Calculated properties

* ZrAuPb (#187): PBEsol heat of formation -0.2 eV per atom
* Be2Cd2ZnHgS6 (#8): PBEsol (remark: doubtful) ε∞ (isotropic average) 6.561, n_avg (long-wavelength limit, mean over directions) 2.561
* Bi2In2S5O (#1), biaxially strained by -2.25% in the (010) plane: PBEsol low-frequency dielectric constant 36
* AgZnPO4 (#82), under biaxial strain of +1.6% in the (001) plane, other dimensions fixed: r²SCAN+D3(BJ) (remark: without LO-TO splitting) maximum zone-center phonon frequency (no LO-TO splitting) 1010 cm-1
* V4In2CO (P-3m1): SOGGA volume 13 Å³ per atom
* HfTaRh6 (#123): BLYP electronic density of states near the Fermi level (within about 0.2 eV) 0.758 states/eV per atom
* Hf3BN2 (#71), biaxially strained by -0.75% in the (001) plane: PBEsol electronic density of states near the Fermi level (within about 0.2 eV) 0.241 states/eV per atom, total energy per atom referenced to zero strain 2.305 meV/atom, mean in-plane stress σ∥ (positive = tensile) -4.099 GPa
* K2CdCl2Br2 (#139): r2SCAN calculated Eg (direct) 3.581 eV
* TlInSeCl6 (#82): DD-RSH-CAM calculated energy band gap 3.5 eV
* NaGaAs (#12), biaxially strained by -1% in the (001) plane: PET-OMat-S (machine-learned potential) total energy per atom referenced to zero strain 0.928 meV/atom, mean in-plane stress σ∥ (positive = tensile) -0.614 GPa
* ordered Cd0.6Hg0.4Se (#119), uniaxial strain ε = -2% along [100]: LDA volume 28 Å³ per atom
* Li2CdSiSe3Te (#8): PBEsol volume 25 Å³ per atom